Calculated properties

single Fe adatom on the Cu(100) surface / RPBE (remark: the same calculation in r2SCAN+rVV10 missed its lab check on metal adatoms) / ΔE_ads from the free atom (negative = exothermic): -2.491 eV
3C-SiC [F-43m], Pb on C's site, charge +3, 3 unpaired electrons / GGA-PBEsol (remark: its small supercell probably lowers the symmetry; from a small supercell, whose images affect the defect strongly) / minimum principal value of the onsite force-constant tensor Φii of the lead atom: 15.9 eV/Å² / on-site force constant of Pb along the intermediate principal axis: 15.9 eV/Å² / on-site force constant of Pb along the stiffest direction: 16.0 eV/Å²
wurtzite ZnO with 25% Cd on the cation sublattice, (0001) film at 0% biaxial strain, one quasi-random Zn36Cd12O48 cell, uniform polarization reversal through the layered hexagonal structure / HSE06 on r2SCAN+rVV10 geometries / calculated energy band gap (at the transition state): 2.3 eV
wurtzite AlN [P63mc], Zr on Al's site next to a vacancy of N, charge -1, spin 1/2, about Cs symmetry, nucleus: Zr with 4 N at 2.12 to 2.86 Å, part of the defect and with the most spin / HSE (remark: not checked against measurements) / CQ(⁹¹Zr): -11.4 MHz / ηQ: 0.61
C [Fd-3m], Al on C's site next to Ge on C's site, in its lowest form at each charge / r²SCAN (remark: the pair may not be bound) / (0/-1) thermodynamic transition level above the valence band edge: 2.64 eV / rate of change with pressure of ET − EV for the (0/-1) level: 10 meV/GPa / pressure coefficient of the depth of the (0/-1) charge transition level below the conduction band edge: -5 meV/GPa
InP (F-43m) with C on 1.56% of the In sites (3.1×10²⁰ cm⁻³), periodic array of neutral dopants, at the undoped r2SCAN+rVV10 lattice, site symmetry 3m, no spin-orbit coupling / r²SCAN (remark: not checked against measurements; another form is close in energy, and other methods may prefer it) / change in VBM energy due to doping, with the host atom cores as reference: -0.013 eV / Bloch character retained by the valence band edge: 78 % / C share of the VB edge: 1.0 % / valence band edge spin splitting (minority minus majority): 0.027 eV / conduction-band shift ΔEc relative to the undoped crystal, aligned at the host cores: -0.195 eV / conduction-band-edge spectral weight after doping: 61 %
cubic MgZn₃Se₄ [P-43m], Re on the Mg site (Re_Mg), an ordered alloy / HSE / ZPL of the conduction-band-to-defect transition (initial charge state +2): 1.94 eV / Franck–Condon relaxation energy on electron trapping by the +2 charge state: 0.26 eV / average phonon energy ⟨ħω⟩ for electron trapping at a defect of charge +2: 24 meV / S (Huang–Rhys, lower bound) for e⁻ capture at q = +2: 10.8 / classical barrier for nonradiative electron capture in the +2 charge state: 2.75 eV / emission peak energy for radiative electron capture in charge state +2: 1.68 eV
SiO₂(101) (α-cristobalite, 4.9 single silanols/nm²), reaction Ge-O-H* + Zr(NMe2)4 → Ge-O-Zr(NMe2)3* + HNMe2 (next cycle's ligand exchange; following O-H* + GeCl4 → O-GeCl3* + HCl and then O-GeCl3* + H2O → O-GeCl2(OH)* + HCl and then O-GeCl2(OH)* + H2O → O-GeCl(OH)2* + HCl and then O-GeCl(OH)2* + H2O → O-Ge(OH)3* + HCl; the grafted Ge is bonded to one O of the surface), 1.63 nm² cell / HSE06-D3(BJ)//r2SCAN+rVV10 / calculated band gap of the thin slab before the reaction step (surface states included): 7.57 eV / E_HOMO − E_vac of the slab before the reaction step: -9.01 eV / lowest unoccupied energy level of the starting slab with respect to vacuum: -1.44 eV / calculated thin-slab band gap including surface states after the reaction and removal of any gaseous product: 4.50 eV / energy of the slab's highest occupied state with respect to vacuum after reaction and desorption of any gaseous byproduct: -5.68 eV / vacuum-referenced LUMO level of the slab after the step and desorption of any gaseous product: -1.18 eV